We ran r2SCAN on a self-supporting film (orientation (10-10), thickness 0.7 nm) of hexagonal Ru (#194) (6-layer slab, Ru-terminated on both sides with an as-cut outer interlayer spacing of 0.78 Å, ordered Cl adlayer on the top surface at 8.7 atoms/nm², transport along [1-210] at 300 K, projected onto atomic spheres) (remark: magnetic here, unlike the bulk, perhaps spuriously; functionals differ widely on its moments; the adsorbed atoms are so close that they probably repel and overlap) and found that its fraction of the ballistic conductance carried by the adsorbed Cl atoms is 3.0 %, its proportion of the total ballistic conductance G_bal in atomic plane 1, counting from the top is 23.1 %, its proportion of the total ballistic conductance G_bal in atomic plane 2, counting from the top is 17.8 %, its proportion of the total ballistic conductance G_bal in atomic plane 3, counting from the top is 13.4 %, its proportion of the total ballistic conductance G_bal in atomic plane 4, counting from the top is 12.0 % and its proportion of the total ballistic conductance G_bal in atomic plane 5, counting from the top is 13.8 %.
We ran PBE0-D3(BJ)//ωB97X-D3(BJ) on the gas-phase reaction HfCl4 + C6H5OH → Hf(OC6H5)Cl3 + HCl (second reactant: a molecular model of a phenolic hydroxyl; surface modeled: an oxidised carbon mask, or a resist) (remark: not checked against measurements) and found that its H(TS) − H(separated reactants) at 298 K on the singlet (S = 0) surface is 5.5 kJ mol⁻¹.
When the reaction [C5H9O2]* + HfCp(NMe2)3 → NMe2* + [C5H9O2]Hf(C5H5)(NMe2)2* (HfCp(NMe2)3 = (cyclopentadienyl)tris(dimethylamido)hafnium) at a full inhibitor layer of pivalic acid (bound by tBuCOOH + OH* → C5H9O2* + H2O; 3.3 per nm²), less one molecule per cell, on a-HfO2 (6.7 OH/nm²) (1.19 nm² surface unit cell) is calculated with ωB97M-V//r2SCAN+rVV10 (remark: not checked against measurements; an unconfirmed saddle; one patch of a glass that a learned potential made), the apparent barrier (transition state vs. separated reactants) is 0.57 eV and the reaction barrier from the adsorbed state is 1.84 eV.
We ran r2SCAN on Os_i in Si (most stable configuration of each charge state) and found that its trace of the relaxation volume tensor for q = +2, EF at the VBM is 2.4 Å3, its V_rel (q = +2, EF = CBM) is -3.2 Å3, its dΔE_f/dε for (001) in-plane biaxial strain (positive in tension), q = +2, εF = 0 at the VBM is -18 meV/% and its formation energy change per unit tensile strain under [110] uniaxial stress, q = +2, EF at the valence band maximum is -9 meV/%.
When the reaction C4H9S* + H2O → BuSH + OH* at a full inhibitor layer of butanethiol (bound by BuSH + OH* → C4H9S* + H2O; 5.6 per nm²) on Cu2O(100) with bridging OH at an areal density of 5.6/nm², standing in for copper's native oxide (in-plane cell area 1.43 nm², pressure of the gas 10 Pa) is calculated with transition-state theory on ωB97M-V//r2SCAN+rVV10 (remark: r2SCAN+rVV10 missed its lab check on layers' densities and losses), the Arrhenius activation energy Ea with the adsorbed state as initial state, T = 250 °C is 2.31 eV, the decadic logarithm of the rate coefficient in s⁻¹ for reaction out of the adsorbed state at 250 °C is -12.5 and the log10 of the reaction probability per impingement at T = 250 °C is -25.3.
When intralayer Mo interstitial in free-standing monolayer 2H-MoSe2 is calculated with rev-vdW-DF2 (remark: the same atoms are lower as another defect; not checked against measurements), the formation enthalpy of the neutral defect with respect to bcc Mo is 4.59 eV, the E_f (q = 0, Mo-rich) is 4.59 eV and the E_f (q = 0, Se-rich) is 6.43 eV.
We ran optB88-vdW//r2SCAN+rVV10 on a full inhibitor layer of isopropanol (bound by iPrOH → C3H7O* + ½ H2) on bare Mo(110) slab (grafting density 3.9 molecules/nm², 1.54 nm² simulation cell) (remark: r2SCAN+rVV10 missed its lab check on layers' densities and losses; the full layer's count is a toss-up) and found that its average ΔE of reaction per molecule is -1.90 eV and its re-adsorption reaction energy of the least strongly bound molecule is -1.65 eV.
We ran HSE06 on r2SCAN geometries on an O atom (bonded to 3 In and 1 Ga; 2.72 Å from the defect) at an O vacancy holding one H (charge -1; as H on metal; the missing O was bonded to 1 In, 1 Ga and 2 Zn; nearest metals Ga at 1.2 Å, Ga at 1.7 Å, Ga at 2.8 Å, Zn at 3.0 Å and In at 3.3 Å) in amorphous InGaZnO4 (cooled at 3 K/ps) (remark: such values missed their lab check; a learned potential made the glass; it may ionize in a larger cell; metals trap two of the electrons, and in HSE06 such forms are almost never as stable as charge +1; the sign means little, as η is near 1) and found that its ¹⁷O quadrupolar coupling constant C_Q is 2.02 MHz.
When interstitial Si in alpha-quartz SiO2 (P3221) (charge +3, spin 1/2, about C1 symmetry, nucleus: O with 2 Si at 1.58 to 1.67 Å, 1.58 Å from the atom with the most spin) is calculated with PBEsol on HSE06 geometries (remark: this charge is never the stable one), the isotropic hyperfine interaction with the oxygen-17 nucleus is -76.6 MHz, the oxygen-17 anisotropic hyperfine constant b, defined by A∥ = a + 2b is -9.04 MHz, the ¹⁷O quadrupole coupling constant is -4.88 MHz and the Voronoi atomic spin population ρ is 0.049 electrons.
When one H2 molecule in a-SiOₓ (x = 1.5, Si44O66 model) (bottleneck geometry for a single cell: centre to nearest atom of the empty glass 2.51 Å, ring composition 10 Si and 9 O, shortest guest–glass separation H···O 2.22 Å) is calculated with rev-vdW-DF2 on r2SCAN+rVV10 geometries (remark: not checked against measurements; the glass is a bond-switching model), the permeation barrier (highest point on the lowest-barrier path through the glass, relative to the free gas) is 0.06 eV and the diffusion barrier (highest point on the lowest-barrier path through the glass, relative to the lowest-energy site) is 0.17 eV.
We ran B2GP-PLYP-D3(BJ)//ωB97X-D3(BJ) on the gas-phase dissociative ionization e⁻ + GaMeCl → GaMe⁺ + Cl + 2 e⁻ (remark: not checked against measurements) and found that its thermodynamic threshold energy at 0 K is 10.69 eV.
When the ligand transfer F* + SiCl4 → Cl* + SiFCl3, which hands Cl to a top La atom (originally bonded to 9 F; already with 1 Cl in place of as many F) on (0001)-oriented LaF3 surface (surface unit cell of 1.33 nm²) is calculated with RPBE//r2SCAN+rVV10 (remark: not checked against measurements; other bonds change too), the energy of the separated products relative to the separated reactants is -0.32 eV, the energy change from the separated reactants to the products as adsorbed, desorption not included is -0.07 eV and the energy of the desorbed gaseous product relative to its adsorbed state is -0.25 eV.
When the gas-phase reaction BMe(NH2)2 → B(NH2)2 + Me is calculated with ωB97M(2)//PBE0-D3(BJ) (remark: not checked against measurements), the ΔH_diss(298 K) of the bond is 443.5 kJ mol⁻¹.
When an isolated Si⁰–Sn⁰ atom pair (lowest potential curve found, separated-atom asymptote set to zero) is calculated with scalar-relativistic ωB97M-V (remark: not checked against measurements), the pair potential V(r) at r = 1.3 Å is 30.98 eV, the pair potential V(r) at r = 1.4 Å is 20.33 eV, the pair potential V(r) at r = 1.5 Å is 12.99 eV, the pair potential V(r) at r = 1.6 Å is 7.899 eV, the pair potential V(r) at r = 1.8 Å is 2.005 eV and the pair potential V(r) at r = 2 Å is -0.801 eV.
We ran LC-ωPBE-D3(BJ)/SMD//B3LYP-D4 on the aqueous cleavage of the Si-O bond of Si(CH3)3-OSiH3 (a cluster model of a low-k organosilicate) by water (helped by F⁻) (1 M etchant, +3 explicit H2O, direct reaction, no adduct formed) (remark: this method missed its lab check) and found that its largest free energy barrier at 25 °C measured from the reactants or any preceding minimum is 119.4 kJ mol⁻¹ and its lg(k/s⁻¹) per bond from Eyring theory at 25 °C and c(etchant) = 1 mol/L is -8.1.
When the gas-phase dissociation RuF2(CO)4 → RuF(CO)4 + F is calculated with B2GP-PLYP-D3(BJ)//ωB97X-D3(BJ) (remark: not checked against measurements), the ΔE_diss(0 K) is 3.80 eV.
When the IrO2 + OH dissociation channel of the isolated IrO2(OH) molecule is calculated with r2SCAN-D4//ωB97X-D3(BJ) (remark: not checked against measurements), the ΔE_diss(0 K) is 3.87 eV.
We ran HSE06 on interstitial H in HfZrO4 (Cmmm) (remark: a lower state may be missing; the carriers may be the host's own; a further charge may be stable) and found that its q_max (stable charge states) is 1 e.
We ran optB88-vdW//rev-vdW-DF2 on the reaction TiCl4* + Si* → TiCl3* + SiCl* on Si-terminated C49-TiSi2(021) (axes a < c < b) (remark: the same calculation in rev-vdW-DF2 missed its lab check; the barrier may be too low, as DFT didn't follow the whole path; DFT didn't follow the whole path) and found that its ETS − EIS, with the reactants adsorbed separately as the initial state is 0.39 eV.
We ran HSE06+rVV10 on r2SCAN+rVV10 geometries on isolated chromium atom on a free-standing hexagonal BN monolayer with a single boron vacancy (landing site, 71 atoms in the sheet supercell) and found that its HOMO energy relative to the vacuum level on the atom's side is -5.90 eV and its ε_LUMO relative to E_vac on the atom's side is -1.81 eV.
When CH2CH(O)CHCH* + O* → CH2CH(O)CHC* + OH* on Ir(111) is calculated with rev-vdW-DF2 (remark: this method missed its lab check), the ETS − EIS, with the reactants adsorbed separately as the initial state is 1.19 eV.
When VBr2⁺ formation from gas-phase VBr3 (e⁻ + VBr3 → VBr2⁺ + Br + 2e⁻) is calculated with PBE0-D3(BJ)//ωB97X-D3(BJ) (remark: not checked against measurements), the thermodynamic threshold energy at 0 K is 11.69 eV.
We ran HISS + one-dimensional multiphonon theory with HSE06 coupling on Pt_Si in 4H-CSi (#186) (hexagonal Si site, spin moment 1 μB in charge state +1 and 2 μB in charge state 0) (remark: the spin is unsure; from an extrapolated curve; other routes probably dominate; such values missed their lab check badly, and real capture can be far faster) and found that its hole capture cross section by direct multiphonon emission at 300 K for the defect in charge state 0 is 7.5e-20 cm².
When Ir_Al in AlN (most stable configuration of each charge state) is calculated with HSE06 (remark: not checked against measurements), the (+1/0) charge transition level above the VBM at -1.5% hydrostatic volume change is 2.313 eV, the (+1/0) charge transition level above the VBM at +1.5% hydrostatic volume change is 2.267 eV, the thermodynamic transition level ε(+1/0) relative to the valence band maximum under -2% biaxial strain in the (001) plane is 2.531 eV, the thermodynamic transition level ε(+1/0) relative to the valence band maximum under +2% biaxial strain in the (001) plane is 2.013 eV, the (+1/0) charge transition level above the VBM at -1% strain under uniaxial stress along [100], most favorable defect orientation is 2.381 eV and the (+1/0) charge transition level above the VBM at +1% strain under uniaxial stress along [100], most favorable defect orientation is 2.273 eV.
When the gas-phase EI fragmentation pathway POF2 + e⁻ → POF + F⁺ + 2e⁻ is calculated with B2GP-PLYP-D3(BJ)//ωB97X-D3(BJ) (remark: not checked against measurements), the thermodynamic threshold energy at 0 K is 20.55 eV.
When an isolated pair of neutral Ru and Au atoms (lowest electronic state found, relative to the separate atoms) is calculated with scalar-relativistic PBE0 (remark: not checked against measurements), the pair potential V(r) at r = 0.4 Å is 7852.8 eV, the pair potential V(r) at r = 0.45 Å is 5457.0 eV, the pair potential V(r) at r = 0.5 Å is 3887.8 eV, the pair potential V(r) at r = 0.6 Å is 2127.7 eV, the pair potential V(r) at r = 0.7 Å is 1228.1 eV and the pair potential V(r) at r = 0.8 Å is 718.6 eV.
When gaseous W(CO)4 is calculated with ωB97M-V//PBE0-D3(BJ), the ground-spin-state multiplicity is 1.
When fluorine adatom on a single layer of GaS in vacuum, with no substrate is calculated with r2SCAN+rVV10 (remark: the same atoms are lower as another defect; such values missed their lab check), the charge-state transition level (0/+) referenced to the VBM is 1.06 eV, the charge-state transition level (0/+) under the CBM is 1.74 eV, the absolute (+1/0) transition level (vacuum level = 0) is -5.43 eV, the charge-state transition level (-/0) referenced to the VBM is 1.64 eV, the charge-state transition level (-/0) under the CBM is 1.16 eV and the absolute (0/-1) transition level (vacuum level = 0) is -4.85 eV.
We ran DD-RSH-CAM on interstitial Ni in zinc-blende AlP (F-43m) (remark: a lower state may be missing; a further charge may be stable; this method missed its lab check) and found that its q_max (stable charge states) is 2 e and its q_min (lowest stable charge state) is 0.00 e.
We ran PBE0-D3(BJ) on the gas-phase reaction Zr(NMe2)3(NiPr2) → Zr(NMe2)3 + NiPr2 (remark: not checked against measurements) and found that its ΔH_diss(298 K) of the bond is 354.3 kJ mol⁻¹ and its molar reaction entropy Δ_rS_m at 298 K and 1 bar is 202 J/(mol K).
When AlCl2I on Al/Sc-terminated Al3Sc(111) is calculated with optB88-vdW//rev-vdW-DF2 (remark: the same calculation in rev-vdW-DF2 missed its lab check on binding energies; some starts fell apart, so it may be short-lived), the harmonic-oscillator adsorption free energy at 10 Pa, 200 °C is -0.92 eV, the harmonic-oscillator adsorption free energy at 10 Pa, 300 °C is -0.66 eV and the harmonic-oscillator adsorption free energy at 10 Pa, 400 °C is -0.41 eV.
We ran RPBE//PBE0-D3(BJ) on the gas-phase reaction Ru(acac)3 → Ru(acac)2 + acac (acac: acetylacetonate) (remark: not checked against measurements) and found that its reaction enthalpy at 298 K is 248.3 kJ mol⁻¹.